| Crystal | Case | Method | Remark | Result |
|---|---|---|---|---|
| step in which adsorbed CH₃C(O)CHC(O)CHO and adsorbed O react to give adsorbed CH₃C(O)CHC(O)CO and adsorbed OH on Cu(111) | - | RPBE//rev-vdW-DF2 | not checked against measurements | reaction energy for separately adsorbed reactants and products -0.42 eV |
| clean (100)-oriented TiN surface | reaction MoF6 → MoF6* (between the inhibitors) at a full inhibitor layer of butanal (bound by butanal → C4H7O* + ½ H2; 5.6 per nm²), supercell area of 1.78 nm² | rev-vdW-DF2//r²SCAN+rVV10 | not checked against measurements | energy change of reaction from isolated reactants to adsorbed products -2.33 eV |